First-principles data

| Compound | Space group | Functional | Magnetization M [Bohr magnetons per atom] |
|---|---|---|---|
| GaZr2 | P63/mmc, hexagonal | GGA-PBEsol | 0.0 |